Computed values

## amorphous In-Ga-Zn-O (In:Ga:Zn = 5:1:3), O atom (bonded to 4 In at 2.10 to 2.37 Å), quenched, defect-free, sample ID 3
LAK on r2SCAN geometries results
remark: such values missed their lab check; a learned potential made the glass
quadrupole coupling C_Q of ¹⁷O: 0.64 MHz

## isolated neutral Ca–Zn atom pair, lowest state found, E(AB) − E(A) − E(B)
scalar-relativistic PBE0 results
remark: not checked against measurements
interaction energy (1.1 Å apart): 58.22 eV
interaction energy (1.2 Å apart): 39.19 eV
interaction energy (1.3 Å apart): 26.88 eV
interaction energy (1.4 Å apart): 18.91 eV
interaction energy (1.5 Å apart): 13.68 eV
interaction energy (1.6 Å apart): 10.18 eV